Simulation summary

| Crystal | Space group | System | Method | Cell volume per atom [Å³/atom] |
|---|---|---|---|---|
| tetragonal F4 O2 Rb2 Te1 | I4/m, tetragonal | -2.4% uniaxial deformation along [001] | r²SCAN+D3(BJ) | 18.1 |
| trigonal Ga2 Sc1 Sr1 Zn2 | P-3m1, trigonal | - | DFT-LDA | 19.6 |